{"formula": "Co", "sg": "No. 194", "case": "cleavage along a (0001) plane decorated with H interstitials, 38.25 H per nm² or 2 per primitive cell of the plane, neutral cell, cut between atomic planes 1.98 Å apart", "xc": "r2SCAN+rVV10 on rescaled PBEsol geometries", "remark": "not checked against measurements", "change in unrelaxed cleavage energy per H atom with respect to the pristine crystal [eV]": -0.22, "σ_max of the rigid traction–separation curve (estimated at the PBEsol peak position) [GPa]": 32.1, "relative change in maximum cleavage stress compared with the pristine crystal, estimated at the PBEsol peak-stress separation [%]": -13.2}
{"formula": "HfO2 in the P21/c phase with Zr/(total cations) = 25% and the dopants filling adjacent cation sheets one at a time perpendicular to the polar cell's a axis", "case": "stress-free, Hf24Zr8O64 cell", "xc": "DFT (r2SCAN)", "remark": "not checked against measurements", "energy relative to the polar orthorhombic Pca2_1 phase [meV per formula unit]": -58.7}